Relaxed structures from a DFT study of Be on Zr's site in ZrO2 (P21/c)

They can include metastable forms, forms that only their symmetry keeps from distorting, and reference structures, such as a clean host or a free molecule. Many lattices were held, and may come from another functional. Learned potentials proposed many of the starting structures, and made any amorphous part.

A supercell with the defect (1 Be, 48 O and 23 Zr atoms, charge -2), relaxed in r2SCAN:
72
Lattice="-6.0151 5.2249 5.2704 -6.0151 -5.2249 5.2704 3.43 0 10.5114" pbc="T T T"
O -3.488 0.883 3.443
Zr -1.769 -0.23 3.739
Zr -4.692 -2.841 4.184
Zr -4.68 2.381 4.154
O -2.962 -1.714 4.472
O -1.138 1.256 5.145
O -0.593 -1.272 5.335
O -5.787 -1.292 5.401
O -5.762 3.948 5.404
O -3.919 -3.525 6.049
O -3.911 1.714 6.061
Zr -2.151 -2.402 6.391
Zr -2.2 2.857 6.386
Zr -5.09 0.201 6.798
Zr 0.009 0.183 6.797
O -3.464 -0.967 7.107
O -6.697 -3.883 7.791
O -6.662 1.343 7.763
O -1.538 1.376 7.776
O -1.116 -1.263 7.882
O -6.229 -1.343 8.037
O -6.205 3.881 8.018
O -9.463 0.951 8.646
O -4.369 -4.336 8.714
O 0.773 0.825 8.736
O -4.318 0.878 8.69
Zr -2.571 -0.293 8.995
Zr 2.502 -0.252 8.988
Zr -7.781 -0.207 8.996
Zr -5.48 2.395 9.411
Zr -5.556 -2.835 9.458
O -8.988 -1.703 9.725
O -3.854 -1.739 9.718
O -3.777 3.521 9.714
O -7.072 1.292 10.365
O -1.959 1.311 10.382
O -6.667 -1.246 10.661
O -1.604 -1.17 10.701
O 0.368 1.724 11.329
O -4.761 1.753 11.328
O -4.852 -3.445 11.375
Zr -3.036 -2.408 11.597
Zr -3.036 2.857 11.606
Zr -0.846 0.213 12.02
Zr -11.116 0.226 12.08
Zr -5.984 0.268 12.082
O 0.903 -0.902 12.32
O -4.226 4.376 12.328
O -9.442 -0.924 12.374
O -4.262 -0.876 12.367
O -7.659 1.229 12.904
O -2.389 1.347 13.018
O -2.393 -3.874 13.094
O -7.053 -1.335 13.285
O -1.904 -1.346 13.292
O -1.903 3.889 13.263
O -5.207 0.896 13.97
Zr -3.496 -0.248 14.238
Zr -8.575 -0.123 14.282
Zr -6.417 -2.832 14.672
Be -5.424 2.056 14.937
O -4.58 3.352 14.926
O -4.663 -1.762 14.97
O -2.8 1.245 15.648
O -2.839 -3.981 15.68
O -8.144 1.182 15.812
O -7.435 -1.276 15.903
O -5.573 1.675 16.463
Zr -3.938 -2.396 16.898
Zr -3.885 2.84 16.91
Zr -6.855 0.269 17.274
O -5.115 -0.882 17.599

A supercell with the defect (1 Be, 48 O and 23 Zr atoms, charge -2), relaxed in HSE06:
72
Lattice="-6.0151 5.2249 5.2704 -6.0151 -5.2249 5.2704 3.43 0 10.5114" pbc="T T T"
O -3.477 0.901 3.424
Zr -1.774 -0.233 3.737
Zr -4.688 -2.846 4.183
Zr -4.676 2.379 4.156
O -2.973 -1.698 4.491
O -1.126 1.255 5.135
O -0.606 -1.277 5.34
O -5.796 -1.296 5.407
O -5.773 3.946 5.414
O -3.91 -3.544 6.028
O -3.899 1.697 6.042
Zr -2.161 -2.401 6.39
Zr -2.204 2.862 6.385
Zr -5.086 0.204 6.797
Zr 0.007 0.184 6.797
O -3.484 -0.987 7.126
O -6.685 -3.886 7.781
O -6.651 1.34 7.756
O -1.523 1.384 7.767
O -1.14 -1.244 7.873
O -6.242 -1.343 8.044
O -6.217 3.881 8.025
O -9.453 0.964 8.629
O -4.359 -4.32 8.693
O 0.782 0.84 8.716
O -4.31 0.897 8.67
Zr -2.581 -0.289 8.993
Zr 2.497 -0.252 8.984
Zr -7.786 -0.211 8.994
Zr -5.481 2.394 9.416
Zr -5.552 -2.838 9.457
O -9 -1.686 9.745
O -3.863 -1.726 9.731
O -3.791 3.537 9.734
O -7.063 1.289 10.358
O -1.948 1.318 10.373
O -6.678 -1.249 10.667
O -1.63 -1.155 10.711
O -4.752 1.734 11.309
O 0.381 1.705 11.308
O -4.842 -3.464 11.351
Zr -3.042 -2.41 11.59
Zr -3.044 2.858 11.603
Zr -0.843 0.217 12.019
Zr -11.112 0.225 12.08
Zr -5.982 0.266 12.085
O 0.892 -0.92 12.337
O -4.24 4.357 12.347
O -9.451 -0.94 12.394
O -4.273 -0.899 12.384
O -7.652 1.224 12.892
O -2.375 1.345 13.008
O -2.382 -3.877 13.088
O -7.064 -1.329 13.294
O -1.913 -1.348 13.297
O -1.919 3.888 13.27
O -5.184 0.907 13.949
Zr -3.493 -0.255 14.232
Zr -8.581 -0.123 14.281
Zr -6.413 -2.83 14.673
Be -5.4 2.047 14.939
O -4.582 3.36 14.946
O -4.672 -1.745 14.989
O -2.785 1.243 15.639
O -2.828 -3.981 15.672
O -8.137 1.176 15.813
O -7.448 -1.28 15.909
O -5.554 1.648 16.455
Zr -3.941 -2.396 16.897
Zr -3.89 2.84 16.913
Zr -6.854 0.266 17.276
O -5.128 -0.904 17.621

A supercell with the defect (1 Be, 48 O and 23 Zr atoms, charge -2), relaxed in PBEsol:
72
Lattice="-6.0151 5.2249 5.2704 -6.0151 -5.2249 5.2704 3.43 0 10.5114" pbc="T T T"
O -3.482 0.888 3.438
Zr -1.767 -0.237 3.738
Zr -4.694 -2.849 4.184
Zr -4.683 2.373 4.155
O -2.967 -1.711 4.476
O -1.136 1.255 5.145
O -0.596 -1.272 5.334
O -5.789 -1.292 5.401
O -5.759 3.95 5.406
O -3.914 -3.526 6.045
O -3.907 1.71 6.055
Zr -2.151 -2.396 6.387
Zr -7.306 2.849 6.403
Zr -2.199 2.866 6.385
Zr -5.092 0.207 6.798
Zr 0.004 0.191 6.795
O -3.473 -0.974 7.113
O -6.693 -3.883 7.79
O -6.657 1.344 7.765
O -1.536 1.38 7.775
O -1.124 -1.254 7.876
O -6.231 -1.344 8.037
O -6.204 3.882 8.02
O -9.461 0.95 8.645
O -4.361 -4.331 8.709
O 0.78 0.832 8.726
O -4.312 0.885 8.682
Zr -2.575 -0.293 8.992
Zr 2.506 -0.257 8.985
Zr -7.781 -0.215 8.995
Zr -5.481 2.388 9.413
Zr -5.556 -2.843 9.458
O -8.993 -1.701 9.731
O -3.859 -1.733 9.722
O -3.781 3.527 9.72
O -7.068 1.29 10.363
O -1.958 1.313 10.381
O -6.67 -1.246 10.66
O -1.611 -1.162 10.703
O -4.755 1.748 11.321
O 0.374 1.718 11.321
O -4.845 -3.452 11.364
Zr -3.035 -2.401 11.595
Zr -3.035 2.865 11.605
Zr -0.848 0.223 12.022
Zr -11.116 0.233 12.081
Zr -5.986 0.27 12.081
O 0.9 -0.905 12.326
O -4.235 4.368 12.335
O -9.445 -0.926 12.381
O -4.269 -0.887 12.373
O -7.658 1.227 12.897
O -2.386 1.348 13.016
O -2.39 -3.874 13.092
O -7.055 -1.335 13.285
O -1.906 -1.349 13.291
O -1.906 3.888 13.262
O -5.198 0.891 13.961
Zr -3.494 -0.259 14.237
Zr -8.572 -0.13 14.282
Zr -6.42 -2.838 14.671
Be -5.414 2.049 14.944
O -4.574 3.357 14.934
O -4.668 -1.76 14.977
O -2.798 1.243 15.648
O -2.836 -3.982 15.679
O -8.14 1.183 15.812
O -7.436 -1.275 15.902
O -5.561 1.667 16.474
Zr -3.935 -2.39 16.897
Zr -6.857 0.273 17.276
O -5.121 -0.889 17.607

A supercell with the defect (1 Be, 48 O and 23 Zr atoms, charge -2), relaxed in RPBE:
72
Lattice="-6.0151 5.2249 5.2704 -6.0151 -5.2249 5.2704 3.43 0 10.5114" pbc="T T T"
O -3.501 0.861 3.466
Zr -1.767 -0.234 3.74
Zr -4.694 -2.842 4.186
Zr -4.682 2.378 4.152
O -2.948 -1.736 4.45
O -1.148 1.253 5.153
O -0.581 -1.268 5.334
O -5.775 -1.285 5.396
O -5.753 3.952 5.396
O -3.93 -3.502 6.073
O -3.924 1.734 6.081
Zr -2.143 -2.401 6.393
Zr -2.196 2.86 6.385
Zr -5.091 0.207 6.8
Zr 0.007 0.184 6.799
O -3.442 -0.943 7.083
O -6.708 -3.878 7.798
O -6.672 1.347 7.768
O -1.551 1.372 7.781
O -1.091 -1.284 7.895
O -6.213 -1.346 8.033
O -6.192 3.879 8.015
O -4.38 -4.358 8.739
O -9.475 0.93 8.67
O -4.328 0.858 8.713
O 0.759 0.805 8.76
Zr -2.558 -0.3 8.994
Zr 2.504 -0.254 8.99
Zr -7.775 -0.21 8.995
Zr -5.477 2.391 9.411
Zr -5.556 -2.839 9.462
O -3.839 -1.756 9.698
O -8.973 -1.725 9.7
O -3.76 3.502 9.692
O -7.082 1.29 10.371
O -1.969 1.302 10.388
O -6.655 -1.242 10.656
O -1.573 -1.187 10.689
O -4.861 -3.426 11.4
O 0.355 1.747 11.353
O -4.773 1.776 11.351
Zr -3.03 -2.403 11.597
Zr -3.034 2.861 11.606
Zr -0.848 0.211 12.018
Zr -11.119 0.231 12.082
Zr -5.987 0.272 12.083
O -4.248 -0.851 12.344
O 0.917 -0.88 12.299
O -4.214 4.395 12.308
O -9.43 -0.905 12.351
O -7.662 1.24 12.919
O -2.401 1.35 13.021
O -2.405 -3.87 13.096
O -7.041 -1.339 13.279
O -1.894 -1.347 13.285
O -1.889 3.888 13.257
O -5.231 0.877 13.995
Zr -3.498 -0.244 14.237
Zr -8.567 -0.123 14.283
Zr -6.417 -2.836 14.673
O -4.648 -1.785 14.945
Be -5.45 2.063 14.946
O -4.585 3.351 14.907
O -2.85 -3.983 15.686
O -2.815 1.246 15.653
O -8.143 1.19 15.807
O -7.422 -1.27 15.898
O -5.593 1.705 16.486
Zr -3.933 -2.391 16.898
Zr -3.882 2.846 16.907
Zr -6.858 0.273 17.276
O -5.098 -0.857 17.574
